DFT results

DFT-LDA run on Al3P2As [I-4m2] (remark: doubtful) finished: electron effective mass m* = 0.32 m_0
LAK run on Sn4SSe2Te [Pm], on the lattice of Ge4SSe2Te (remark: doubtful) finished: D(E) averaged from about 0.2 eV below to about 0.2 eV above EF = 0.050 states/eV per atom
DFT (PBE) run on Cr2CN [P4/mmm] finished: net magnetization = 0.00 μ_B/atom
DFT-LDA run on BiNiSc [#216], same cell size and shape as ScNiSb finished: calculated energy band gap = 0.20 eV